Crystal	Symmetry	Theory	Mean atomic volume [Å3/atom]
Zr4HfN5	I4/mmm	GGA-PBEsol	12